DFT results

crystal & system & theory & remark & NQCC C_Q for Ga-71 [MHz] \\
\hline
a-InGaZnO4 (cooling rate 3 K/ps) & Ga atom (bonded to 4 O; 3.72 Å from the defect) at an O vacancy (charge 0; the missing O was bonded to 1 Ga and 2 Zn; nearest metals Ga at 1.4 Å, Zn at 1.8 Å, Zn at 1.9 Å, Ga at 2.9 Å and Ga at 3.0 Å) & HSE06 on r2SCAN geometries & such values missed their lab check; a learned potential made the glass & -10.6 \\